Simulation summary

At the HSE06 hybrid DFT level, a Mg2LaPd(010) slab (Cmcm) (10.4 Å film) shows a DOS near EF (about ±0.2 eV) of 0.638 states/eV per atom.